{"compound": "ordered MgSe0.5S0.5", "space_group": "P-4m2", "system": "-2% uniaxial strain along [100]", "method": "SevenNet-l3i5 (machine-learned potential)", "volume [Å³/atom]": 24.8}